Computed values

| Compound | Symmetry | Method | Shear modulus G [GPa] | Young modulus [GPa] | Poisson ratio (ν) | Theoretical density [g/cm^3] | Bulk modulus B [GPa] | Universal anisotropy index A^U |
|---|---|---|---|---|---|---|---|---|
| triclinic CrSn₂F₆ | P1̄ | r²SCAN+U+rVV10 | 14.2 | 35.4 | 0.25 | 4.83 | 23.2 | 1.9 |